| Compound | Symmetry | System | Functional | Remark | Result |
|---|---|---|---|---|---|
| amorphous In-Ga oxide (In:Ga = 2:1) | - | In atom (bonded to 6 O; 3.58 Å from the defect) at interstitial H (charge -1; as H on metal; nearest metals In at 1.8 Å, In at 2.0 Å, In at 2.1 Å, Ga at 3.2 Å and In at 3.5 Å) | HSE06 on r²SCAN geometries | such values missed their lab check, which had only other elements; a learned potential made the glass; usually not the lowest form at this charge | quadrupole coupling C_Q of ¹¹⁵In 285 MHz |
| the gas-phase abstraction SiCl(CH3)3 + O → SiCl(CH2)(CH3)2 + OH | - | - | PW6B95-D3(BJ)//ωB97X-D3(BJ) | the same calculation in ωB97M-V missed its lab check on activation energies | activation enthalpy at 298 K (from separated reactants, triplet path) 10.5 kJ/mol |
| titanium (Ti) | P63/mmc | self-supporting film (orientation (10-11), thickness 0.67 nm), 6 atomic planes, top and bottom Ti-terminated and truncated 0.37 Å above the next plane, [1-210] transport at 300 K | RPBE on rescaled r²SCAN geometries | not checked against measurements; functionals differ widely on its moments | ballistic conductance per width (Fermi level shifted by -0.2 eV) 4.38 G₀/nm; ballistic conductance per width (Fermi level shifted by -0.1 eV) 4.67 G₀/nm; ballistic conductance per width (Fermi level shifted by +0.1 eV) 3.67 G₀/nm; ballistic conductance per width (Fermi level shifted by +0.2 eV) 3.68 G₀/nm |
| aluminium nitride (AlN) | - | complex of an oxygen atom occupying a nitrogen lattice site and a scandium atom occupying an aluminum lattice site (ON–ScAl), charge +1, atom: N with 3 Al at 1.87 to 1.88 Å and 1 Sc at 2.02 Å, 2.0 Å from the defect | r2SCAN | - | Bader charge of N (ground state) -2.23 e; change in the Bader charge of N (from the perfect crystal) 0.17 e |
| gaseous Ti(OEt) | - | name: ethoxotitanium | binary-encounter-Bethe (BEB) theory on G0W0 levels//ωB97X-D3(BJ) | not checked against measurements; a ground state's spin is unsure | total electron-impact ionization cross section at 50 eV 12.7 Å²; total electron-impact ionization cross section at 70 eV 13.3 Å²; total electron-impact ionization cross section at 100 eV 12.9 Å²; total electron-impact ionization cross section at 200 eV 10.3 Å²; total electron-impact ionization cross section at 500 eV 6.12 Å²; total electron-impact ionization cross section at 1000 eV 3.74 Å² |
| elementary step CH3O* + * → CH3* + O* on Mo5Si3(110) with Si termination | - | - | r²SCAN+rVV10//rev-vdW-DF2 | the same calculation in rev-vdW-DF2 missed its lab check | activation barrier from the adsorbed reactant 1.25 eV |
| grain boundary diffusion of C along the Σ7 (321)[-111] symmetric tilt boundary in fcc Au | - | - | RPBE | the same calculation in r2SCAN missed its lab check | segregation energy from its most stable site in bulk Au (negative if bound) -0.63 eV |
| reaction Ru(Me-amd)2(CO)2* → Ru(CH3NC(CH3)NCH2)(Me-amd)(CO)2* + H* on Ru(0001) precovered with 7.5 O per nm² | - | 1.59 nm² cell, Me-amd: N,N'-dimethylacetamidinate | harmonic transition-state theory on rev-vdW-DF2 | this method missed its lab check on clean surfaces' barriers; may be too fast, as any rise to the separated fragments isn't counted | log10 of the forward rate constant in s⁻¹ (200 °C) 9.2; log10 of the forward rate constant in s⁻¹ (300 °C) 9.9; log10 of the forward rate constant in s⁻¹ (400 °C) 10.3; log10 of the reaction probability per collision from the gas (300 °C, if the layer doesn't block it) 0.0 |
| beta-gallium sesquioxide | C2/m | complex of a calcium atom occupying a gallium lattice site and a gallium monovacancy (CaGa–VGa), charge -1, spin 1/2, on the Ga site with 4 O at a mean 1.84 Å and the Ga site with 6 O at a mean 2.00 Å, about C1 symmetry, nucleus: Ca with 7 O at 2.16 to 2.83 Å, part of the defect, 2.37 Å from the atom with the most spin | HSE06 | the isotropic part lacks core polarization | principal ⁴³Ca hyperfine value (smallest in size) 1.01 MHz; principal ⁴³Ca hyperfine value (middle in size) 1.44 MHz; principal ⁴³Ca hyperfine value (largest in size) 1.59 MHz |
| amorphous indium-zinc oxide (1:1 In:Zn) | - | O atom (of those within 4 Å) whose 1s level changes most at an O vacancy holding one H (charge +1) | HSE06 on r²SCAN geometries | such values missed their lab check; a learned potential made the glass; some sites aren't minima in HSE06; some sites include a lasting rearrangement of the glass | size of the quadrupole coupling C_Q of ¹⁷O (mean over the 3 sites where it's bonded to 1 In and 3 Zn) 2.76 MHz |
| amorphous indium-gallium oxide (1:5 In:Ga) | - | Ga atom (bonded to 4 O at 1.83 to 1.88 Å), defect-free quenched configuration #7 | LAK on r²SCAN geometries | such values missed their lab check; a learned potential made the glass; the sign means little, as η is near 1 | quadrupole coupling C_Q of ⁷¹Ga -7.6 MHz |
| hafnium zirconate (HfZrO4) | Pc | complex of a lanthanum atom occupying a hafnium lattice site and a titanium atom occupying a hafnium lattice site (LaHf–TiHf), polar orthorhombic phase, Hf and Zr in alternate (001) planes, charge 0, spin 1/2, about C1 symmetry, nucleus: La with 8 O at 2.21 to 3.00 Å, part of the defect, 4.7 Å from the atom with the most spin | PBEsol on HSE06 geometries | a lower, rearranged state exists | net spin on the atom (in its Voronoi cell) 0.008 electrons |